Calculated properties

Calculations on La2SiO5 in P21/c with r²SCAN0 yield a theoretical VBM–CBM gap of 7.28 eV. In the lab, La2SiO5 (P21/c) shows an optical gap of 4.94 eV (undoped, indirect Tauc plot, diffuse reflectance). Calculations on tetragonal Ga2GeTe in I-42d with hybrid DFT (HSE06) yield a theoretical VBM–CBM gap of 0.96 eV. Calculations on Ca5CdO6 in C2/m with hybrid DFT (HSE06) yield a theoretical VBM–CBM gap of 4.74 eV. Calculations on monoclinic Y4Ga2O in P21/m with hybrid DFT (HSE06) yield a theoretical VBM–CBM gap of 0.00 eV. Calculations on BaIn3Sn2 in C2/m with r²SCAN+rVV10 yield a theoretical VBM–CBM gap of 0.00 eV. Calculations on Nd5Se7 in C2/m with DFT (r2SCAN) (remark: 4f levels left out) yield a theoretical VBM–CBM gap of 0.00 eV. Calculations on orthorhombic HoMoN2 in Pnma with hybrid DFT (HSE06) (remark: 4f levels left out) yield a theoretical VBM–CBM gap of 0.00 eV. With r²SCANh, we obtain for monoclinic La2Be2O5 in C2/c a theoretical VBM–CBM gap of 5.42 eV.